Ti$_2$Bi in I4/mmm, (100) face, d$_{slab}$ = 4.1 Å by DFT (LDA) -> density of states within about 0.2 eV of the Fermi level 2.005 states/eV per atom
YbCu$_2$Si$_2$ in I4/mmm by DFT-HSE06 -> density of states within about 0.2 eV of the Fermi level 0.266 states/eV per atom
Mn$_4$Fe$_2$PtNi$_3$ in P4mm, (110) face, d$_{slab}$ = 6.0 Å by DFT-HSE06 -> density of states within about 0.2 eV of the Fermi level 0.261 states/eV per atom, spin polarisation near the Fermi level -5.19 %, largest spin moment on one atom 4.126 μB
PdZn5 in Cmmm, (010) surface, 5.8 Å film by r2SCAN+SOC (remark: doubtful) -> density of states within about 0.2 eV of the Fermi level 0.375 states/eV per atom
Ba$_3$Zn$_4$Ge$_2$ in C2/m, (110) face, d$_{slab}$ = 8.2 Å by r2SCAN+SOC -> density of states within about 0.2 eV of the Fermi level 0.592 states/eV per atom
Ba2Ag in P-3m1, (10-10) surface, 4.1 Å film by DFT-HSE06 -> density of states within about 0.2 eV of the Fermi level 1.628 states/eV per atom
HfAuAl in P-6m2, (11-20) face, d$_{slab}$ = 4.4 Å by MS1 -> density of states within about 0.2 eV of the Fermi level 0.823 states/eV per atom
Zr6N5 in C2/m, (110) surface, 13.9 Å film by r2SCAN+SOC -> density of states within about 0.2 eV of the Fermi level 0.429 states/eV per atom
Y$_5$Zn in P4/mmm, (101) face, d$_{slab}$ = 10.2 Å by optPBE-vdW -> density of states within about 0.2 eV of the Fermi level 1.533 states/eV per atom
ScMoO$_2$ in R-3m, (10-10) face, d$_{slab}$ = 4.4 Å by DFT-r2SCAN (remark: doubtful) -> density of states within about 0.2 eV of the Fermi level 0.258 states/eV per atom
Pt$_2$Ni$_3$Al$_5$ in P4/mmm, (110) face, d$_{slab}$ = 8.3 Å by DFT-PBEsol -> density of states within about 0.2 eV of the Fermi level 0.457 states/eV per atom
MoRu$_2$, (0001) thin film, thickness ≈ 13 Å, Co substituted for the outermost Ru by DFT-PBEsol -> density of states within about 0.2 eV of the Fermi level 1.128 states/eV per atom, spin polarisation near the Fermi level -16.38 %, largest spin moment on one atom 0.821 μB